First-principles data

[r²SCAN] junction of two bcc W(110) electrodes separated by C at 12.3 atoms per nm², stacking from bottom to top, close-packed rows parallel (remark: this method missed its lab check; an idealized interface; the parted faces rebuild): work of separation (at the weakest cut) = 5.14 J/m²
[PBEsol] the Σ33 (225)[1-10] symmetric tilt grain boundary in CsCl-type RuAl (remark: not checked against measurements; a lower structure may exist): work of separation = 4.70 J/m²
[r²SCAN] Σ59 (7-13)[11-2] symmetric tilt grain boundary in CsCl-type NiAl (remark: not checked against measurements): work of separation = 3.47 J/m²
[RPBE] Σ = 9 (111)_1/(-1-15)_2 asymmetrical tilt boundary about [1-10] in f.c.c. gold (remark: not checked against measurements; the work of separation may be too high; may depend on the cell's size): work of separation = 0.96 J/m²
[r²SCAN] the Σ19 (116)[1-10] symmetric tilt grain boundary in fcc Ir (remark: not checked against measurements; the cut leaves faces that lie above the crystal's plain ones; may depend on the cell's size): work of separation = 5.03 J/m²
[RPBE] the (30-32)[1-210] symmetric tilt grain boundary in AlB2-type TiB2 (remark: not checked against measurements; the cut leaves faces that lie above the crystal's plain ones): work of separation = 5.82 J/m²
[RPBE] the Σ3 (11-1)/(-1-15)[1-10] asymmetric tilt grain boundary in fcc Rh (remark: not checked against measurements): work of separation = 2.90 J/m²
[PBEsol] the Σ39 (752)[-111] symmetric tilt grain boundary in bcc Mo (remark: not checked against measurements): work of separation = 4.62 J/m²
[PBEsol] MgO (B1) Σ3(22-1)/(001)[1-10] ATGB (remark: not checked against measurements): work of separation = 1.11 J/m²
[r²SCAN] the Σ3 (11-1)/(-1-15)[1-10] asymmetric tilt grain boundary in rock-salt HfN (remark: not checked against measurements): work of separation = 2.83 J/m²
[RPBE] Σ13 (510) symmetric tilt boundary about [001] in IrAl with the CsCl structure (remark: not checked against measurements; the work of separation may be too high; may not be converged): work of separation = 3.30 J/m²
[PBEsol] (332)[1-10] symmetric tilt grain boundary in θ-CuAl2 (remark: not checked against measurements): work of separation = 2.56 J/m²
[PBEsol] Σ51 (117)[1-10] symmetric tilt grain boundary in rock-salt TiN (remark: not checked against measurements): work of separation = 1.64 J/m²
[RPBE] the Σ21 (4-21)[11-2] symmetric tilt grain boundary in fcc Al (remark: not checked against measurements): work of separation = 1.37 J/m²
[r²SCAN] interface between two B20 CoSi(001) slabs with 7.8 interfacial F atoms per nm², stacking from bottom to top, close-packed rows parallel (remark: this method missed its lab check; an idealized interface; the parted faces rebuild): work of separation (at the weakest cut) = 0.68 J/m²
[HSE06] Σ99 (771)[1-10] symmetric tilt grain boundary in diamond-cubic Ge (remark: not checked against measurements; a lower structure may exist; may depend on the cell's size): work of separation = 2.03 J/m²
[HSE06] Σ75 (7-51)[11-2] symmetric tilt grain boundary in diamond-cubic C (remark: not checked against measurements): work of separation = 9.18 J/m²
[RPBE] the Si-terminated fluorite CoSi2(111) / 3.3 O atoms per nm² / Si-terminated fluorite CoSi2(111) junction, listed from the bottom up, close-packed rows parallel, the two leads aligned (remark: the same calculation in r2SCAN missed its lab check; an idealized interface; a lower structure may exist): work of separation (at the weakest cut) = 2.07 J/m²
[RPBE] symmetrical tilt grain boundary (11-22)[1-100] in hcp zirconium (remark: not checked against measurements; a lower structure may exist; the work of separation may be too high; the boundary is a wide layer): work of separation = 3.01 J/m²
[PBEsol] the Σ27 (552)[1-10] symmetric tilt grain boundary in CsCl-type RhAl (remark: not checked against measurements): work of separation = 3.08 J/m²
[HSE06] Σ11 (113)[1-10] symmetric tilt grain boundary in diamond-cubic Si (remark: not checked against measurements): work of separation = 2.74 J/m²
[PBEsol] Σ3 (112)[1-10] symmetric tilt grain boundary in rock-salt ZrN (remark: not checked against measurements): work of separation = 3.00 J/m²
[PBEsol] the hcp Ru(0001) / 7.1 N atoms per nm² / fcc Rh(111) junction, listed from the bottom up, strained by up to 0.3%, close-packed rows parallel (remark: the same calculation in r2SCAN missed its lab check; an idealized interface): work of separation (at the weakest cut) = 3.09 J/m²
[r²SCAN] C11b MoSi2(110)/O/C11b MoSi2(110) junction with 28.2 O atoms/nm², stacking from bottom to top, close-packed rows parallel (remark: this method missed its lab check; an idealized interface; the parted faces rebuild; a lower structure may exist): work of separation (at the weakest cut) = 0.96 J/m²